Simulation summary

A neutral Si vacancy (next to 3 Ge and 1 Si) in Sn5Ge4Si3 in Cm (36-atom cell, from the pure elements) was studied in optB88-vdW (remark: doubtful: it includes the strain energy of another functional's geometry), where its formation energy equals -0.5 eV. A neutral Sb vacancy (next to 2 Ga and 2 In) in In4Ga2As3Sb3 in Pm (24-atom cell, from the pure elements) was studied in r2SCAN meta-GGA (remark: doubtful: it includes the strain energy of another functional's geometry), where its formation energy equals 2.4 eV.